- Ge5Te4S (Imm2), (010) surface, ending in GeTe over Te: r2SCAN+rVV10 surface formation energy 0.33 J m-2
- monoclinic antimony oxychloride(100) surface (P21/c), Cl termination above Sb and Cl: r²SCAN surface formation energy 0.15 J m-2
- orthorhombic WCaBa2N4(001) surface (Fddd), Ba termination above Ca: r²SCAN surface formation energy 0.93 J m-2
- monoclinic VS3(10-3) surface (P21/m), S (out of VS) termination above S, S, V (out of VS) and VS: r2SCAN+rVV10 surface formation energy 0.25 J m-2
- monoclinic In6Se7(100) surface (P21/m), InSe termination above Se: r2SCAN+rVV10 surface formation energy 0.50 J m-2
- orthorhombic Zn2CsHP2O8(110) surface (Cmce), O (out of PO) termination above O, P (out of PO) and O: r²SCAN surface formation energy 0.53 J m-2
- antifluorite rubidium sulfide(110) surface, Rb2S termination above Rb2S: r2SCAN+rVV10 surface formation energy 0.32 J m-2
- orthorhombic Sc4YO(021) surface (Cmcm), Y termination above Sc: r²SCAN surface formation energy 1.14 J m-2
- monoclinic CsSb2F7(010) surface (C2/c), 2 F termination above F: r²SCAN surface formation energy 0.15 J m-2
- triclinic calcium manganese pyrophosphate(010) surface (P-1), 3 O termination above Ca: r2SCAN+U surface formation energy 0.46 J m-2
- orthorhombic RhCoAs(210) surface (Pnma), As termination above Rh: r²SCAN surface formation energy 1.13 J m-2
- KGdMo2O8 (P-1), (01-1) surface, ending in O over O and 2 O: r²SCAN surface formation energy 0.42 J m-2